First-principles data

Calculations on cubic VCu7 in Fm-3m, no. 225 with r2SCAN+rVV10 yield a calculated band gap of 0.00 eV. With MS-PBEl, we obtain for hexagonal Ta4AuC2Bi in P-6m2, no. 187 a density of states within about 0.2 eV of the Fermi level of 0.342 states/eV per atom.